Computed values

O interstitial close to the SiO₂/Si(001) interface, 1.5% biaxially strained in tension, interface 2, 5.1 Å into a-SiO₂, charge 0: bonded to 1 O + 1 Si, charge -2: bonded to 2 Si
functional: HISS
remark: one site in one model; shallow levels aren't counted; the defect moves or rebonds away from this site; its depth differs with its charge
energetically favored charge state with EF at the VBM of silicon: 0.00 e
equilibrium charge state at EF = EC in Si: -1 e